First-principles data

- CsAlSb4 (Pnma), (001) surface: r²SCAN (remark: may be polar) surface energy 0.42 J m⁻²
- Pd₃LaSi(211) surface (P4/nmm): r²SCAN surface energy 1.37 J m⁻²
- Mg3Te2Se (Cmc21), (310) surface: r²SCAN+rVV10 surface energy 0.48 J m⁻²
- AlRh₄Sc₃(0001) surface (R3̄m): r²SCAN surface energy 2.07 J m⁻²
- Tl3ScIn2Se6 (C2/m), (131) surface: r²SCAN+rVV10 surface energy 0.38 J m⁻²
- Pt₂Ta(100) surface (Pnma): r²SCAN surface energy 2.22 J m⁻²
- Hg₁₀GeTcSe₄S₈(112̄) surface (P1): r²SCAN+rVV10 (remark: perhaps lowered by a distortion) surface energy 0.24 J m⁻²
- CaCoSc2SbI4 (R3m), (11-20) surface, no spin: r²SCAN+rVV10 surface energy 0.66 J m⁻²
- PaOI₃(101) surface (Pnma): r²SCAN+rVV10 surface energy 0.10 J m⁻²
- GaRu₂Sc(311) surface (Fm3̄m): r²SCAN surface energy 1.81 J m⁻²
- YGe3 (Cmcm), (010) surface: LDA surface energy 1.17 J m⁻²
- FeW₂B₂(310) surface (Immm): r²SCAN surface energy 3.40 J m⁻²
- L12 Ni₃Ge(211) surface: r²SCAN surface energy 2.12 J m⁻²
- Bi₃LaS₈(311) surface (Cm): r²SCAN+rVV10 surface energy 0.55 J m⁻²
- Fe4SiBi2 (I4/mcm), (210) surface: r²SCAN (remark: perhaps lowered by a distortion) surface energy 0.42 J m⁻²
- Au₃CuLu₃CaSi₄(101̄1) surface (P6₃/mmc): r²SCAN surface energy 1.22 J m⁻²
- caesium pertechnetate (CsTcO₄) (Pbcn), (121) face: r²SCAN+rVV10 (remark: perhaps lowered by a distortion) surface energy 0.19 J m⁻²
- PdPtSe2 (P42/m), (100) surface: r²SCAN surface energy 0.84 J m⁻²
- Mg₂Cu₆Li₂Na₂As₄S₁₃(011) surface (I222): r²SCAN (remark: may be polar) surface energy 0.43 J m⁻²
- Au₂Ir₂Cr₃(001) surface (I4/mmm): PBEsol surface energy 1.07 J m⁻²
- Pb2AlTaO6 (Fm-3m), (100) surface: r²SCAN surface energy 0.91 J m⁻²
- YCuSe2 (P3m1), (11-20) surface: r²SCAN surface energy 0.65 J m⁻²
- Ni4B3 (C2221), (310) surface, no spin: r²SCAN surface energy 2.41 J m⁻²
- Bi₃Pt₂(101̄1) surface (R3̄): r²SCAN surface energy 0.68 J m⁻²